Relaxed structures from a DFT study of a Si dangling bond (backed by two Si and one O) near the interface of HfSiO4 on Si(001)

They can include metastable forms and reference structures, such as a clean host or a free molecule. Learned potentials proposed many of the starting structures, and made any amorphous part.

A reaction's end (ClH4Hf19O88Si123, net moment 1 μB), relaxed in r2SCAN:
235
Lattice="10.8885 0 0 0 10.8885 0 -1.2979 0.0441 32.6726" pbc="T T T"
O 9.275 1.416 0.132
O 3.61 6.835 0.087
Si 1.844 2.588 0.229
O 1.547 4.17 0.429
Si 4.838 5.787 0.439
Si 5.664 10.26 0.435
Si 8.147 2.503 0.634
Si 0.343 5.3 0.551
Si 7.448 8.653 0.62
Si 10.327 0.287 0.703
Si 2.568 7.951 0.717
Si 9.383 4.193 1.724
Si 6.52 1.256 1.781
Si 6.472 6.877 1.781
Si 3.879 9.551 1.833
Si 9.17 9.561 1.908
Si 1.021 1.383 2.018
Si 3.985 4.312 2.071
Si 1.129 6.828 2.12
Si 7.928 5.506 3.076
Si 2.517 0.034 3.2
Si 5.246 2.714 3.183
Si 7.88 0.052 3.3
Si 10.624 2.867 3.275
Si 5.149 8.166 3.269
Si 10.572 8.236 3.269
Si 2.513 5.492 3.433
Si 6.614 4.115 4.515
Si 3.837 1.416 4.579
Si 9.268 1.452 4.606
Si 9.213 6.836 4.575
Si 1.12 9.59 4.58
Si 6.517 9.55 4.624
Si 1.104 4.122 4.693
Si 3.853 6.877 4.723
Si 10.647 0.072 5.937
Si 5.251 5.458 5.946
Si 5.168 0.046 5.965
Si 2.473 2.735 5.989
Si 7.927 2.799 5.968
Si 10.598 5.509 5.969
Si 7.882 8.189 5.971
Si 2.454 8.252 6.003
Si 6.55 1.417 7.298
Si 3.854 4.121 7.302
Si 1.081 6.867 7.317
Si 9.277 9.575 7.281
Si 1.105 1.391 7.356
Si 9.272 4.141 7.357
Si 6.553 6.825 7.361
Si 3.816 9.598 7.366
Si 7.907 0.037 8.642
Si 2.468 5.493 8.639
Si 2.456 0.048 8.737
Si -0.256 2.767 8.705
Si 5.2 2.769 8.669
Si 7.913 5.481 8.733
Si -0.27 8.225 8.67
Si 5.175 8.202 8.703
Si 3.853 1.427 10.043
Si 9.237 1.39 10.032
Si 1.134 4.141 10.03
Si 3.792 6.837 10.049
Si 6.567 9.571 10.04
Si 6.531 4.112 10.074
Si 9.277 6.875 10.054
Si 1.084 9.547 10.065
Si -0.3 0.022 11.384
Si 5.207 0.055 11.391
Si 7.868 2.717 11.425
Si 2.518 2.804 11.393
Si -0.231 5.509 11.378
Si 5.157 5.488 11.413
Si 2.438 8.184 11.438
Si 7.907 8.21 11.429
Si 1.123 1.397 12.632
Si 9.267 4.133 12.666
Si 3.85 9.575 12.723
Si 3.849 4.14 12.839
Si 1.087 6.823 12.834
Si 6.512 6.848 12.769
Si 9.249 9.575 12.81
Si 6.507 1.371 12.855
Si -0.213 2.77 13.931
Si 2.456 0.057 14.008
Si 7.869 5.414 14.046
Si 5.183 8.259 14.147
Si 5.167 2.758 14.25
Si 2.482 5.489 14.213
Si -0.306 8.189 14.174
Si 7.865 10.878 14.22
Si 9.335 1.463 15.299
Si 1.068 4.047 15.426
Si 9.1 6.834 15.438
Si 1.167 9.58 15.408
Si 3.679 1.391 15.515
Si 6.619 4.086 15.581
Si 3.87 6.884 15.555
Si 6.535 9.508 15.692
Si -0.115 0.207 16.615
Si -0.49 5.309 16.587
Si 5.636 5.886 16.718
Si 8.37 2.976 16.8
Si 2.745 8.534 16.829
Si 4.905 10.795 16.831
Si 2.024 2.456 16.899
Si 7.331 7.554 16.89
O 9.373 4.211 17.26
O 0.908 1.286 17.393
O 3.859 9.643 17.532
H 9.99 10.341 17.624
O 0.331 6.191 17.674
O 5.357 0.823 18.118
O 8.209 2.043 18.1
H 5.264 5.533 18.11
O 2.075 8.215 18.29
O 2.384 2.993 18.382
O 7.628 7.542 18.504
Hf 0.573 7.173 19.316
O 3.138 0.64 19.619
Si 4.771 0.997 19.61
O -0.329 0.45 19.841
O 9.899 8.563 19.775
Hf 3.185 9.413 19.9
Hf 8.823 1.719 19.961
Hf 1.503 2.091 19.977
O 9.803 5.883 20.004
O -0.129 3.256 20.143
O 4.144 7.729 20.099
O 5.076 2.444 20.234
O 4.315 5.041 20.246
O 7.492 0.383 20.302
O 1.931 6.251 20.327
O 1.256 9.215 20.344
O 8.309 3.636 20.446
Hf 8.232 7.285 20.368
Si -0.244 9.842 20.512
O 5.183 10.531 20.475
Si 9.701 4.385 20.716
Si 3.502 6.364 20.738
Si 4.222 3.615 21.005
O 2.683 3.162 21.096
O 7.582 8.982 21.274
Si 6.604 10.355 21.442
O 7.03 6.218 21.654
O 1.368 0.94 21.892
O 9.317 1.654 22.111
O 3.15 9.75 22.059
O -0.644 9.898 22.073
O 9.944 4.724 22.292
O 3.603 6.557 22.32
O 9.279 7.353 22.35
O 4.887 3.877 22.495
O 5.716 9.233 22.607
Si 2.646 0.286 22.721
O 6.897 0.559 22.655
O 3.821 1.338 22.913
Si 8.003 1.657 23.126
Si 9.643 6.024 23.222
Hf 7.324 7.992 23.194
Hf -0.2 0.385 23.321
Hf 6.536 5.032 23.324
Hf 4.11 8.18 23.326
O 7.318 3.099 23.369
O 5.718 6.952 23.9
O 2.053 7.984 24.013
O 8.232 5.887 24.054
O 1.836 10.893 24.113
Hf 4.562 2.67 24.184
O 0.025 6.167 24.186
O 8.886 0.977 24.355
O 7.815 9.123 24.664
Si 1.331 6.799 24.873
O 5.669 1.299 25.004
O -0.252 10 24.953
O 5.605 4.373 25.163
O 2.436 5.646 25.19
O 3.948 9.179 25.171
O 3 3.092 25.314
Hf 1.722 9.409 25.733
Hf 8.845 10.296 25.799
Si 2.519 4.372 26.187
O 0.96 7.647 26.203
Si 5.893 1.082 26.566
Si 4.508 9.249 26.695
O 7.423 0.65 26.909
O 9.801 1.137 26.948
O 1.054 4.256 26.901
O 5.624 8.14 27.076
O 5.044 10.714 27.057
Hf 5.693 4.409 27.2
O 5.625 2.478 27.302
O 1.127 10.532 27.267
O 3.575 4.593 27.428
O 8.952 9.139 27.407
O 3.138 9.099 27.529
O 7.607 4.719 27.718
Si 0.161 0.726 27.832
O 1.111 1.968 28.347
Si 5.762 7.63 28.635
Hf 8.364 1.073 28.674
Hf 0.581 4.057 28.742
O 5.158 6.119 28.655
O 9.543 3.191 28.847
Si 8.439 8.859 28.904
O 3.569 0.826 29.024
Si 8.631 4.589 28.963
O -0.933 5.593 29.044
O 7.348 7.651 29.009
O -0.647 0.302 29.208
Si 2.312 1.65 29.506
O 7.806 10.237 29.463
O 5.237 3.78 29.559
O 1.606 5.672 29.622
O 4.863 8.547 29.594
Hf 3.662 5.011 29.698
Hf 3.305 9.769 29.676
O 7.161 2.053 29.807
O 2.385 3.272 29.804
O -1.118 8.469 29.822
O 1.588 8.697 29.929
O 7.717 4.54 30.311
Si 6.543 3.39 30.435
Hf 0.184 6.972 30.38
O 1.594 0.53 30.469
Hf 0.15 10.03 30.715
H -0.028 2.308 31.567
O 3.943 5.355 31.594
O 3.867 10.257 31.561
O -0.876 6.003 31.732
H 6.612 8.302 31.932
O 6.137 3.198 31.98
O 0.384 8.385 32.058
O -1.029 10.722 32.082
Cl 2.583 2.263 32.607

A reaction's end (ClH4Hf19O88Si123, net moment 1 μB), relaxed in r2SCAN:
235
Lattice="10.8885 0 0 0 10.8885 0 -1.2979 0.0441 32.6726" pbc="T T T"
O 3.576 6.794 0.139
O 9.247 1.445 0.18
O 1.023 3.966 0.18
Si 4.821 5.752 0.407
Si 5.598 10.188 0.414
Si 0.151 5.313 0.459
Si 8.118 2.54 0.642
Si 7.414 8.614 0.629
Si 10.322 0.334 0.715
Si 2.116 2.859 0.687
Si 2.531 7.919 0.729
Si 6.472 1.213 1.712
Si 3.799 4.072 1.788
Si 9.292 4.213 1.797
Si 6.422 6.852 1.806
Si 3.818 9.526 1.861
Si 9.151 9.555 1.896
Si 0.991 1.399 2.092
Si 1.068 6.75 2.076
Si 5.16 2.656 3.091
Si 7.837 5.491 3.131
Si 10.527 8.182 3.242
Si 2.441 10.875 3.242
Si 7.826 0.036 3.272
Si 10.548 2.859 3.322
Si 2.485 5.381 3.319
Si 5.096 8.145 3.282
Si 6.51 4.058 4.486
Si 3.797 1.379 4.563
Si 9.198 1.414 4.608
Si 9.169 6.813 4.581
Si 1.057 9.518 4.584
Si 6.485 9.525 4.613
Si 1.079 4.098 4.687
Si 3.791 6.789 4.663
Si 10.591 0.031 5.929
Si 5.184 5.414 5.938
Si 5.125 0.018 5.955
Si 2.435 2.702 5.982
Si 7.839 2.761 5.952
Si 10.56 5.484 5.964
Si 2.402 8.17 5.973
Si 7.841 8.172 5.975
Si 1.067 1.345 7.333
Si 6.501 1.373 7.302
Si 3.809 4.079 7.305
Si 9.222 4.098 7.323
Si 1.041 6.822 7.324
Si 6.512 6.783 7.337
Si 3.777 9.535 7.324
Si 9.237 9.544 7.288
Si 2.428 5.455 8.647
Si 7.867 10.896 8.65
Si -0.3 2.73 8.683
Si 5.157 2.736 8.676
Si 7.877 5.448 8.716
Si -0.306 8.196 8.673
Si 5.139 8.166 8.688
Si 2.421 10.889 8.711
Si 3.816 1.376 10.03
Si 9.211 1.357 10.025
Si 1.095 4.096 10.019
Si 3.767 6.801 10.04
Si 9.245 6.835 10.043
Si 6.532 9.53 10.031
Si 6.506 4.075 10.064
Si 1.062 9.511 10.057
Si 5.176 0.021 11.39
Si 7.846 2.69 11.424
Si 2.485 2.767 11.389
Si -0.26 5.476 11.375
Si 5.137 5.459 11.411
Si 2.417 8.154 11.436
Si 7.879 8.177 11.425
Si -0.322 10.883 11.382
Si 1.101 1.363 12.634
Si 9.245 4.103 12.664
Si 3.829 9.541 12.724
Si 6.485 1.341 12.844
Si 3.829 4.108 12.826
Si 1.07 6.788 12.823
Si 6.491 6.817 12.768
Si 9.229 9.541 12.797
Si -0.232 2.748 13.942
Si 2.44 0.033 14.016
Si 7.856 5.392 14.055
Si 5.156 2.738 14.245
Si 2.472 5.467 14.213
Si -0.321 8.16 14.166
Si 5.167 8.233 14.154
Si 7.846 10.852 14.21
Si 9.31 1.435 15.293
Si 1.059 4.03 15.422
Si 9.09 6.818 15.438
Si 1.148 9.548 15.4
Si 3.672 1.379 15.506
Si 6.605 4.068 15.584
Si 3.855 6.865 15.565
Si 6.525 9.487 15.686
Si -0.139 0.176 16.603
Si -0.487 5.306 16.603
Si 5.627 5.869 16.728
Si 8.366 2.958 16.81
Si 2.734 8.531 16.841
Si 4.903 10.79 16.83
Si 2.008 2.434 16.898
Si 7.328 7.541 16.908
O 9.37 4.198 17.244
O 0.899 1.257 17.332
O 3.853 9.643 17.504
H 9.98 10.324 17.631
O 0.331 6.189 17.681
O 5.367 0.815 18.112
O 8.222 2.032 18.107
H 5.252 5.506 18.116
O 2.057 8.231 18.291
O 2.361 2.972 18.375
O 7.639 7.551 18.51
Hf 0.583 7.184 19.334
O 3.16 0.658 19.619
Si 4.794 1.014 19.612
O -0.297 0.467 19.848
O 9.921 8.588 19.782
Hf 8.852 1.732 19.983
Hf 1.53 2.121 20.034
O 9.817 5.906 20.012
Hf 3.202 9.444 19.958
O 4.163 7.754 20.063
O 5.1 2.472 20.209
O -0.097 3.289 20.165
O 4.347 5.07 20.238
O 7.51 0.41 20.313
O 1.959 6.275 20.331
O 8.334 3.654 20.436
Hf 8.243 7.314 20.397
O 1.275 9.221 20.371
Si -0.223 9.861 20.532
O 5.208 10.561 20.491
Si 9.718 4.41 20.73
Si 3.536 6.395 20.733
Si 4.272 3.647 21.007
O 2.728 3.203 21.106
O 7.615 9.02 21.292
Si 6.631 10.389 21.47
O 7.054 6.252 21.659
O 1.413 0.969 21.901
O 9.35 1.685 22.11
O 3.18 9.781 22.072
O -0.615 9.935 22.091
O 9.952 4.754 22.304
O 3.657 6.604 22.308
O 9.311 7.387 22.345
O 4.943 3.904 22.487
O 5.753 9.279 22.624
Si 2.69 0.322 22.744
O 6.939 0.605 22.669
O 3.874 1.366 22.906
Si 8.048 1.701 23.143
Si 9.676 6.066 23.229
Hf 7.376 8.047 23.234
Hf -0.161 0.418 23.351
O 7.372 3.149 23.373
Hf 6.57 5.069 23.351
Hf 4.157 8.213 23.357
O 5.762 7.003 23.924
O 2.116 8.012 24.041
O 1.871 0.05 24.126
O 8.265 5.951 24.064
Hf 4.617 2.698 24.194
O 0.065 6.218 24.172
O 8.943 1.045 24.372
O 7.883 9.211 24.662
Si 1.364 6.838 24.891
O 5.723 1.336 25.02
O -0.212 10.053 24.974
O 5.64 4.407 25.149
O 4 9.281 25.144
O 2.443 5.665 25.203
O 3.043 3.118 25.288
Hf 1.755 9.458 25.77
Hf 8.901 10.373 25.851
Si 2.546 4.378 26.186
O 0.97 7.695 26.206
Si 5.935 1.132 26.591
Si 4.552 9.31 26.673
O 7.476 0.733 26.929
O 1.089 4.205 26.891
O -1.001 1.174 27.018
O 5.677 8.202 27.019
O 5.082 10.764 27.077
Hf 5.733 4.455 27.214
O 5.633 2.523 27.313
O 1.183 10.597 27.292
O 3.609 4.626 27.408
O 8.968 9.18 27.415
O 3.167 9.101 27.474
O 7.664 4.738 27.675
Si 0.253 0.791 27.939
O 1.157 1.982 28.581
O 5.199 6.158 28.562
Si 5.786 7.671 28.576
Hf 8.415 1.138 28.711
Hf 0.647 4.04 28.75
O 9.576 3.223 28.865
Si 8.683 4.632 28.929
Si 8.437 8.916 28.914
O -0.889 5.633 29.004
O 7.356 7.7 28.989
O 3.527 0.762 29.066
O -0.631 0.304 29.255
O 5.3 3.879 29.544
O 4.852 8.554 29.524
O 7.798 10.296 29.455
O 1.626 5.736 29.606
Hf 3.254 9.733 29.636
Hf 3.679 5.081 29.665
O 7.202 2.125 29.842
O 2.435 3.404 29.77
O -1.152 8.506 29.847
Si 2.504 1.705 29.872
O 1.51 8.684 29.86
O 7.765 4.635 30.269
Hf 0.157 7.003 30.326
Si 6.598 3.487 30.433
O 1.602 0.496 30.609
Hf 0.156 10.054 30.761
O 3.992 5.471 31.556
O 3.785 9.976 31.578
Cl 3.703 2.052 31.722
O -0.983 6.126 31.714
H 6.568 8.235 31.948
O 6.282 3.386 32.008
H 1.172 2.187 32.135
O 0.407 8.401 32.066
O -1.058 10.761 32.101

A reaction's end (ClH4Hf19O88Si123, net moment 1 μB), relaxed in r2SCAN:
235
Lattice="10.8885 0 0 0 10.8885 0 -1.2979 0.0441 32.6726" pbc="T T T"
O 9.252 1.401 0.145
O 1.404 3.879 0.074
O 3.613 6.836 0.095
Si 4.846 5.796 0.445
Si 5.638 10.246 0.444
Si 0.387 5.16 0.45
Si 8.136 2.502 0.637
Si 7.413 8.621 0.612
Si 10.297 0.276 0.714
Si 2.623 3 0.709
Si 2.556 7.94 0.725
H 2.018 1.65 0.942
Si 9.405 4.174 1.707
Si 6.513 1.234 1.776
Si 6.472 6.859 1.808
Si 3.868 9.529 1.86
Si 9.159 9.511 1.882
Si 3.922 4.254 2.078
Si 1.142 6.715 2.069
Si 0.75 1.083 2.409
Si 7.945 5.482 3.078
Si 5.253 2.679 3.199
Si 10.584 8.163 3.223
Si 7.895 0.031 3.287
Si 10.619 2.909 3.322
Si 5.153 8.156 3.292
Si 2.533 10.839 3.303
Si 2.521 5.493 3.478
Si 6.626 4.085 4.525
Si 3.846 1.392 4.614
Si 9.28 1.43 4.605
Si 9.223 6.814 4.579
Si 1.113 9.496 4.604
Si 6.532 9.543 4.633
Si 1.118 4.121 4.741
Si 3.872 6.863 4.761
Si -0.236 0.029 5.925
Si 5.175 0.019 5.99
Si 2.475 2.708 6.018
Si 7.912 2.754 5.982
Si 5.265 5.427 5.961
Si 10.591 5.49 5.999
Si 2.448 8.189 6.048
Si 7.891 8.17 5.976
Si 6.542 1.39 7.33
Si 3.859 4.097 7.322
Si 9.28 9.557 7.294
Si 1.1 1.35 7.362
Si 9.26 4.106 7.364
Si 1.075 6.824 7.364
Si 6.564 6.802 7.369
Si 3.813 9.566 7.38
Si 2.457 0.021 8.749
Si 7.908 0.011 8.66
Si -0.26 2.734 8.708
Si 5.197 2.744 8.694
Si 2.469 5.456 8.668
Si 7.915 5.455 8.745
Si -0.272 8.206 8.69
Si 5.178 8.175 8.713
Si 9.236 1.367 10.046
Si 1.13 4.104 10.046
Si 3.847 1.403 10.061
Si 6.53 4.093 10.09
Si 3.793 6.814 10.064
Si 9.276 6.851 10.069
Si 1.083 9.527 10.081
Si 6.566 9.546 10.053
Si 5.206 0.033 11.403
Si 7.869 2.697 11.438
Si 2.513 2.777 11.413
Si -0.23 5.485 11.389
Si 5.158 5.468 11.429
Si 2.439 8.163 11.45
Si 7.906 8.188 11.443
Si -0.3 10.892 11.399
Si 1.119 1.376 12.652
Si 9.265 4.114 12.678
Si 3.847 9.556 12.736
Si 1.087 6.803 12.844
Si 6.51 6.831 12.784
Si 9.248 9.557 12.822
Si 6.506 1.353 12.866
Si 3.846 4.122 12.851
Si -0.215 2.755 13.946
Si 2.456 0.039 14.022
Si 7.87 5.399 14.058
Si 2.483 5.474 14.225
Si -0.305 8.172 14.185
Si 5.181 8.244 14.16
Si 7.865 10.864 14.231
Si 5.168 2.743 14.259
Si 9.333 1.45 15.313
Si 1.065 4.037 15.435
Si 9.1 6.822 15.449
Si 1.165 9.566 15.42
Si 3.677 1.38 15.523
Si 6.617 4.075 15.59
Si 3.868 6.872 15.571
Si 6.532 9.498 15.701
Si -0.115 0.197 16.628
Si -0.489 5.301 16.601
Si 5.637 5.875 16.73
Si 8.368 2.969 16.808
Si 2.745 8.527 16.841
Si 4.904 10.789 16.84
Si 2.023 2.449 16.905
Si 7.33 7.547 16.896
O 9.373 4.201 17.27
O 0.911 1.276 17.401
O 3.857 9.639 17.543
H 9.994 10.333 17.64
O 0.332 6.183 17.688
O 5.357 0.823 18.124
O 8.2 2.042 18.11
H 5.271 5.521 18.123
O 2.071 8.215 18.301
O 2.379 2.996 18.386
O 7.626 7.546 18.511
Hf 0.569 7.179 19.325
O 3.136 0.649 19.623
Si 4.769 1.006 19.614
O -0.332 0.461 19.849
O 9.897 8.574 19.782
Hf 3.181 9.424 19.905
Hf 8.82 1.73 19.969
Hf 1.499 2.1 19.982
O 9.797 5.894 20.012
O 4.141 7.741 20.109
O 5.073 2.457 20.23
O -0.132 3.267 20.151
O 4.308 5.056 20.248
O 7.489 0.396 20.312
O 1.924 6.265 20.346
Hf 8.229 7.3 20.374
O 1.253 9.229 20.351
O 8.305 3.647 20.453
Si -0.247 9.853 20.519
O 5.181 10.544 20.483
Si 9.697 4.396 20.723
Si 3.497 6.378 20.749
Si 4.22 3.628 21.003
O 2.682 3.173 21.099
O 7.58 8.996 21.281
Si 6.601 10.369 21.45
O 7.027 6.235 21.66
O 1.366 0.955 21.896
O 9.313 1.669 22.12
O 3.149 9.766 22.065
O -0.646 9.912 22.081
O 9.94 4.736 22.299
O 3.606 6.572 22.33
O 9.277 7.368 22.355
O 4.89 3.892 22.49
O 5.716 9.25 22.616
Si 2.644 0.301 22.726
O 6.892 0.574 22.663
O 3.821 1.352 22.917
Si 7.998 1.673 23.133
Si 9.644 6.04 23.226
Hf 7.326 8.01 23.203
Hf -0.204 0.403 23.327
Hf 6.535 5.051 23.324
Hf 4.11 8.199 23.333
O 7.31 3.113 23.375
O 5.72 6.971 23.908
O 2.05 8.019 24.011
O 8.233 5.902 24.059
O 1.831 10.916 24.118
Hf 4.573 2.686 24.178
O 0.03 6.187 24.183
O 8.88 0.996 24.363
O 7.817 9.139 24.674
Si 1.335 6.827 24.866
O 5.672 1.319 25.015
O -0.257 10.023 24.963
O 5.609 4.396 25.159
O 2.454 5.684 25.168
O 3.948 9.213 25.172
O 3.012 3.124 25.303
Hf 1.717 9.436 25.737
Hf 8.839 10.319 25.809
Si 2.533 4.411 26.166
O 0.962 7.668 26.201
Si 5.886 1.114 26.579
Si 4.503 9.291 26.697
O 7.409 0.662 26.924
O 1.06 4.299 26.863
O 9.789 1.169 26.953
O 5.642 8.203 27.076
O 5.006 10.766 27.075
Hf 5.697 4.446 27.193
O 5.631 2.515 27.309
O 1.132 10.58 27.26
O 3.585 4.644 27.409
O 8.957 9.176 27.425
O 3.135 9.118 27.53
O 7.607 4.767 27.711
Si 0.157 0.764 27.832
O 1.086 2.016 28.348
O 5.163 6.169 28.638
Si 5.773 7.677 28.63
Hf 8.362 1.11 28.678
Hf 0.578 4.129 28.703
O 9.548 3.251 28.843
Si 8.442 8.906 28.923
Si 8.633 4.645 28.956
O -0.938 5.66 29.022
O 7.354 7.693 29.02
O 3.522 0.874 29.057
O -0.651 0.325 29.206
Si 2.277 1.725 29.531
O 7.798 10.282 29.478
O 5.234 3.833 29.569
O 1.612 5.757 29.587
O 4.872 8.591 29.591
O 2.36 3.368 29.728
Hf 3.664 5.076 29.683
Hf 3.315 9.808 29.669
O 7.165 2.108 29.801
O -1.123 8.526 29.852
O 1.587 8.781 29.927
O 7.717 4.597 30.305
Si 6.548 3.443 30.436
Hf 0.186 7.03 30.368
O 1.526 0.672 30.534
Hf 0.164 10.105 30.742
O 3.951 5.41 31.586
O 3.829 10.261 31.572
O -0.835 6.008 31.709
H 6.559 8.251 31.925
O 6.166 3.237 31.985
O 0.397 8.417 32.062
O -0.976 10.817 32.123
Cl 3.019 2.422 32.275

A reaction's end (ClH4Hf19O88Si123, net moment 1 μB), relaxed in r2SCAN:
235
Lattice="10.8885 0 0 0 10.8885 0 -1.2979 0.0441 32.6726" pbc="T T T"
O 9.267 1.439 0.143
O 1.301 3.899 0.124
O 3.572 6.79 0.066
Si 4.818 5.772 0.429
Si 5.702 10.253 0.399
H 2.944 10.54 0.42
Si 0.29 5.177 0.453
Si 8.118 2.506 0.63
Si 7.483 8.656 0.616
Si 10.378 0.359 0.675
Si 2.504 7.881 0.698
Si 2.356 2.968 0.968
Si 3.662 9.731 1.546
Si 9.345 4.182 1.73
Si 6.497 1.253 1.771
Si 6.457 6.894 1.77
Si 9.217 9.594 1.893
Si 1.058 1.405 2.071
Si 3.881 4.273 2.061
Si 1.091 6.708 2.074
Si 7.899 5.507 3.084
Si 5.219 2.705 3.184
Si 10.571 8.185 3.229
Si 7.883 0.061 3.285
Si 10.6 2.869 3.296
Si 5.152 8.189 3.262
Si 2.477 10.884 3.268
Si 2.503 5.517 3.479
Si 6.587 4.109 4.516
Si 3.821 1.401 4.594
Si 9.247 1.452 4.616
Si 9.194 6.837 4.569
Si 1.089 9.531 4.595
Si 6.508 9.57 4.61
Si 1.085 4.126 4.713
Si 3.844 6.923 4.729
Si 10.625 0.052 5.932
Si 5.23 5.464 5.944
Si 5.159 0.046 5.975
Si 2.452 2.726 5.997
Si 7.9 2.795 5.973
Si 10.575 5.513 5.978
Si 2.435 8.244 6.035
Si 7.864 8.19 5.963
Si 6.532 1.416 7.311
Si 3.83 4.122 7.301
Si 1.061 6.856 7.336
Si 9.253 9.573 7.286
Si 1.084 1.376 7.354
Si 9.248 4.14 7.357
Si 6.536 6.827 7.356
Si 3.802 9.601 7.376
Si 2.439 0.048 8.744
Si 7.889 0.035 8.651
Si -0.277 2.759 8.7
Si 5.18 2.773 8.672
Si 2.448 5.483 8.65
Si 7.894 5.482 8.734
Si -0.289 8.225 8.675
Si 5.159 8.2 8.706
Si 3.834 1.43 10.047
Si 9.22 1.388 10.036
Si 1.113 4.13 10.034
Si 6.549 9.569 10.045
Si 6.513 4.113 10.076
Si 3.775 6.834 10.052
Si 9.258 6.874 10.057
Si 1.067 9.546 10.069
Si -0.316 0.022 11.387
Si 5.189 0.056 11.393
Si 7.851 2.717 11.426
Si 2.499 2.801 11.4
Si -0.249 5.506 11.378
Si 5.141 5.487 11.417
Si 2.422 8.181 11.439
Si 7.891 8.208 11.433
Si 1.107 1.394 12.637
Si 9.249 4.131 12.667
Si 3.832 9.574 12.724
Si 3.832 4.139 12.841
Si 1.07 6.82 12.833
Si 6.496 6.846 12.772
Si 9.234 9.574 12.811
Si 6.491 1.371 12.855
Si -0.228 2.77 13.932
Si 2.44 0.054 14.011
Si 7.853 5.412 14.048
Si 5.168 8.259 14.146
Si 2.466 5.488 14.214
Si -0.321 8.187 14.174
Si 7.85 10.879 14.219
Si 5.153 2.758 14.25
Si 9.32 1.464 15.298
Si 1.054 4.045 15.426
Si 9.086 6.833 15.436
Si 1.15 9.577 15.41
Si 3.666 1.39 15.513
Si 6.603 4.086 15.584
Si 3.855 6.884 15.554
Si 6.522 9.507 15.689
Si -0.132 0.207 16.614
Si -0.502 5.31 16.587
Si 5.621 5.887 16.718
Si 8.358 2.976 16.801
Si 2.733 8.534 16.828
Si 4.894 10.795 16.826
Si 2.012 2.454 16.897
Si 7.319 7.554 16.888
O 9.358 4.213 17.258
O 0.896 1.284 17.384
O 3.848 9.643 17.526
H 9.971 10.347 17.624
O 0.322 6.194 17.668
O 5.351 0.822 18.112
O 8.201 2.041 18.098
H 5.249 5.535 18.11
O 2.067 8.214 18.289
O 2.375 2.989 18.379
O 7.621 7.543 18.5
Hf 0.569 7.17 19.315
O 3.136 0.638 19.615
Si 4.768 0.995 19.606
O -0.326 0.447 19.838
O 9.897 8.563 19.77
Hf 3.182 9.413 19.9
Hf 8.823 1.715 19.958
Hf 1.501 2.091 19.98
O 9.799 5.881 19.998
O -0.131 3.255 20.139
O 4.14 7.727 20.095
O 5.076 2.442 20.227
O 4.315 5.039 20.238
O 7.492 0.38 20.295
O 1.929 6.245 20.32
O 1.254 9.209 20.346
O 8.306 3.633 20.44
Hf 8.229 7.285 20.364
Si -0.245 9.839 20.511
O 5.183 10.53 20.469
Si 9.697 4.383 20.71
Si 3.499 6.36 20.731
Si 4.225 3.614 21.001
O 2.685 3.162 21.095
O 7.584 8.982 21.269
Si 6.605 10.354 21.437
O 7.032 6.216 21.646
O 1.371 0.94 21.891
O 9.318 1.652 22.104
O 3.152 9.752 22.053
O -0.645 9.898 22.071
O 9.939 4.723 22.286
O 3.603 6.55 22.313
O 9.281 7.353 22.342
O 4.892 3.876 22.488
O 6.9 0.559 22.648
O 5.717 9.233 22.6
Si 2.651 0.287 22.719
O 3.827 1.338 22.909
Si 8.005 1.657 23.121
Si 9.645 6.025 23.214
Hf 7.328 7.995 23.192
Hf -0.197 0.385 23.32
Hf 6.538 5.032 23.318
Hf 4.112 8.176 23.314
O 7.321 3.099 23.362
O 5.721 6.952 23.89
O 8.234 5.892 24.048
O 2.051 7.988 23.995
O 1.841 10.894 24.112
Hf 4.577 2.667 24.18
O 0.028 6.165 24.174
O 8.89 0.982 24.351
O 7.816 9.131 24.657
Si 1.338 6.798 24.854
O 5.687 1.296 24.995
O -0.249 10.001 24.951
O 5.614 4.373 25.154
O 2.449 5.648 25.16
O 3.953 9.163 25.159
O 3.013 3.094 25.306
Hf 1.728 9.404 25.726
Hf 8.847 10.301 25.799
Si 2.531 4.381 26.168
O 0.973 7.639 26.191
Si 5.903 1.08 26.56
Si 4.523 9.233 26.68
O 7.434 0.666 26.914
O 1.063 4.269 26.876
O 9.809 1.119 26.953
O 5.071 10.693 27.031
O 5.635 8.119 27.061
Hf 5.699 4.404 27.194
O 5.606 2.475 27.286
O 1.128 10.504 27.272
O 3.585 4.616 27.408
O 8.952 9.139 27.398
O 3.152 9.096 27.516
O 7.617 4.695 27.709
Si 0.169 0.707 27.837
O 1.122 1.966 28.299
Si 5.778 7.624 28.626
Hf 8.379 1.067 28.685
Hf 0.592 4.059 28.716
O 5.177 6.112 28.654
O 9.559 3.182 28.855
Si 8.452 8.86 28.9
O 3.611 0.836 28.965
Si 8.64 4.577 28.956
O -0.931 5.589 29.017
O 7.363 7.648 29.003
O -0.63 0.294 29.22
Si 2.345 1.653 29.434
O 5.237 3.778 29.547
O 7.81 10.232 29.461
O 1.607 5.669 29.612
O 4.874 8.544 29.574
Hf 3.32 9.781 29.649
O 2.406 3.275 29.736
Hf 3.666 5.016 29.684
O 7.163 2.051 29.801
O -1.095 8.481 29.805
O 1.623 8.686 29.96
O 7.719 4.537 30.301
O 1.639 0.506 30.374
Si 6.543 3.389 30.425
Hf 0.17 6.966 30.365
Hf 0.197 10.035 30.741
O 3.949 10.281 31.516
O 3.941 5.341 31.592
O -0.922 5.991 31.696
H 6.63 8.285 31.93
O 6.131 3.205 31.97
O 0.319 8.332 32.042
O -1.022 10.798 32.035
Cl 2.561 2.193 32.44
